Q: What does AM05 give for A15 V3Au [Pm-3n] (-1% uniaxial strain along [001])?
A: The DOS within ~0.2 eV of E_F is 1.789 states/eV per atom.

Q: What does HISS+SOC give for BePb3Te3S [R3m] (using the BeHg3Te3S cell parameters)?
A: The DOS within ~0.2 eV of E_F is 0.195 states/eV per atom.

Task: estimate the GGA-PBEsol result for ScGaB2O6 [R-3].
Answer: E_f -2.65 eV atom⁻¹

Q: What does M08-SO give for Cu4P3Se4 [P-1]?
A: The calculated electronic band gap is 3.98 eV.

Task: estimate the GGA-PBEsol result for intermetallic Co3AgCu2Au2 [R3m].
Answer: E_f 0.24 eV atom⁻¹

Task: estimate the PET-OMAD-S (machine-learned potential) result for NbVRu3Sn2 [R3m].
Answer: cell volume per atom 16.5 Å³/atom

Q: What does r²SCAN give for sodium lead rhodium hydride (NaPbRhH6) [F-43m]?
A: The cell volume per atom is 11.2 Å³/atom.

Task: estimate the WC result for silver copper yttrium telluride (Ag3CuY4Te8) [P-4] (using the Ag3CuIn4Te8 cell parameters).
Answer: direction-averaged hole mass m_h (harmonic mean) 1.590 mₑ